Formula  Space group  System  Theory  Remark  Result
ScCo2Sn intermetallic  No. 225  -  HSE06  doubtful  formation enthalpy -0.52 eV atom⁻¹
LaWN3  Pmc21  -  PBEsol  -  formation enthalpy -1.13 eV atom⁻¹
tungsten zinc sulfide (W2ZnS4)  No. 227  -  r2SCAN  -  DOS near E_F (about ±0.4 eV) 0.564 states/eV per atom
O4SiZn2  No. 121  at 12 GPa  PET-OMat-S+D3(BJ) (machine-learned potential)  -  κ_l,avg (300 K) 9.129 W m-1 K-1; in-plane (⊥ c) lattice thermal conductivity at 300 K 8.141 W m-1 K-1; lattice thermal conductivity parallel to c (300 K) 11.11 W m-1 K-1; lattice thermal conductivity (κ_xx + κ_yy + κ_zz)/3 at 300 K with one isotope per element 9.300 W m-1 K-1
yttrium aluminum oxide (YAlO3)  No. 148  -  r2SCAN  doubtful  m_h* (harmonic average over directions) 1.707 m_e
tin bismuth selenide (SnBi4Se7)  No. 164  on the lattice of SnBi4S7  HSE06  -  calculated direct band gap 0.360 eV
CdS2Te3Zn4  No. 8  -  PET-OMAD-S+D3(BJ) (machine-learned potential)  -  B_0 60 GPa
Ca2LiOP  No. 123  -  r2SCAN  -  mean atomic volume 17.3 Å³/atom
beta-GaS  No. 194  +3% uniaxial strain along [11-20]  r2SCAN+D3(BJ)  -  lowest zone-center optical phonon frequency (negative if imaginary) 20.41 cm⁻¹
AsCoS  No. 31  +1.2% shear strain between [010] and [001]  CHGNet 0.3.0 (machine-learned potential)  -  energy difference ΔE with respect to the unstrained lattice 0.257 meV per atom; shearing stress 0.441 GPa
yttrium zinc silicide (Y4ZnSi3)  No. 123  -  PET-OMat-S (machine-learned potential)  -  formation enthalpy -0.48 eV atom⁻¹
aluminum scandium nitride (Al2Sc3N5)  No. 12  -  PBEsol  -  m_e* 0.30 m_e
NbRhCu4  F-43m  -  r2SCAN-L  -  DOS near E_F (about ±0.2 eV) 0.317 states/eV per atom
magnesium gallium silicide (Mg2GaSi)  No. 38  -  PBEsol  -  transverse elastic wave velocity in the polycrystal 3.027 km s⁻¹; θ_D from elastic constants 376.4 K
Ga3Al2BAs6  P3m1  +1.6% biaxial strain in the (0001) plane  PBEsol  -  lowest zone-center optical phonon frequency (negative if imaginary) 40.79 cm⁻¹
lead cadmium selenide (PbCdSe2)  No. 160  -  rVV10  without LO-TO splitting  highest optical phonon frequency at Γ 186 cm⁻¹
GaGeInTe3  No. 42  -  HISS  -  calculated energy gap 0.00 eV
magnesium lead tin sulfide (Mg2Pb2SnS5)  No. 160  at 1 GPa  SOGGA  doubtful: the gap is so narrow that the bands may be crossed or inverted  calculated direct band gap 0.519 eV
MnNiIrPt intermetallic  No. 47  on the lattice of VNiIrPt  PET-OMat-S (machine-learned potential)  without LO-TO splitting  highest optical phonon frequency at Γ 230 cm⁻¹
NiCuIn intermetallic  No. 74  on the lattice of NiAuIn  LDA  -  DOS near E_F (about ±0.2 eV) 0.429 states/eV per atom; largest on-site spin moment 0.000 μ_B
CuKNa4O2Se  No. 123  +3% uniaxial strain along [001], other dimensions held  HSE06  -  calculated direct band gap 2.756 eV
Ge2Si5Sn  No. 156  -  r2SCAN  -  formation enthalpy 0.09 eV atom⁻¹
As4Be2GeSi  No. 82  -  LAK  -  m_e* 0.32 m_e
beryllium copper gallium telluride (Be2CuGaTe4)  No. 121  -  PET-OMat-S (machine-learned potential)  -  G_Hill 31.21 GPa; VRH-averaged elastic modulus E 78.01 GPa; C11 79.51 GPa; C12 37.86 GPa; C13 37.64 GPa; C33 82.77 GPa